Calculated properties

Ta2AgPd3 (space group Pm) by PBEsol (remark: doubtful: the cell and its end members may not have kept one structure) => energy relative to the composition-weighted average of TaPd2 and TaAg2 in their Cmcm forms -15.39 meV/atom